First-principles data

compound & space group & system & method & remark & result \\
\hline
Pb$_2$RuTaO$_6$ & P4/mmm & -2% biaxial strain in the (110) plane & PET-OMat-S (machine-learned potential) & - & atomic volume 12.9 Å³ per atom \\
ordered PbCd$_3$S$_{3.5}$Se$_{0.5}$ & P3m1 & - & r²SCAN & - & E$_f$ -0.69 eV atom⁻¹ \\
CCl$_2$F$_3$I & Cmce & +2.4% uniaxial strain along [001], other dimensions held & HSE06+D3(BJ) & doubtful & electron band mass 3.04 m₀ \\
GaB$_4$NP$_4$ & R3m & - & r²SCAN & - & atomic volume 12.0 Å³ per atom \\
TiNbMo$_6$ & P4/mmm & +1.5% shear strain between [110] and [001] & r²SCAN & - & DOS within ~0.2 eV of E$_F$ 0.580 states/eV per atom; energy difference ΔE with respect to the unstrained lattice 0.811 meV atom⁻¹; tangential stress 1.057 GPa \\
Ge$_2$H$_6$O$_2$Se & Cmcm & - & HSE03 & doubtful & m$_h$* (harmonic average over directions) 1.400 m₀ \\
Ti$_4$NbMo$_3$Fe$_4$ & P2/m & at 16 GPa & r2SCAN-L & - & DOS within ~0.4 eV of E$_F$ 0.990 states/eV per atom \\
RbGdSeS & P2/m & - & PBEsol & - & atomic volume 28.7 Å³ per atom \\
Pd4AuAgSn4 & Pm & - & BEEF-vdW & - & atomic volume 20.8 Å³ per atom \\
CsTlIn$_2$Cl$_4$ & P2/m & - & PBEsol & - & average Cs-site bond length (6 nearest neighbors) 3.324 Å \\
Ru3Ga2B2 & Cmmm & +2.4% uniaxial strain along [001] & HSE06 & - & computed electronic band gap 0.00 eV \\
Ti$_2$Cr$_2$C$_3$ & R$\bar{3}$m & - & PET-OMat-S (machine-learned potential) & doubtful: the cell is unstable against strain in DFT & elastic modulus C$_{44}$ 25.92 GPa; Poisson's ratio (Hill) 0.386; longitudinal wave speed c$_L$ in a polycrystal 6.450 km s⁻¹; transverse wave speed c$_T$ in a polycrystalline solid 2.785 km s⁻¹; Debye temperature derived from elastic moduli 428.8 K \\
PdRh$_3$Ni$_4$As$_2$P$_2$ & Pmm2 & - & r²SCAN & - & ρ$_{calc}$ 9.401 g/cm³; mean NN distance 2.288 Å \\
MnCu$_3$ & Pm$\bar{3}$m & - & SevenNet-l3i5 (machine-learned potential) & not the ground state; without LO-TO splitting & highest Γ-point phonon frequency 267 1/cm \\
Ta$_3$Mo$_5$ & Imm2 & - & HSE12s & - & atomic volume 16.2 Å³ per atom \\
ordered NaMgAs$_{0.5}$P$_{0.5}$ & P$\bar{4}$m2 & on the lattice of Na2Cd2AsP & PBEsol & - & m$_h$* (harmonic average over directions) 0.275 m₀ \\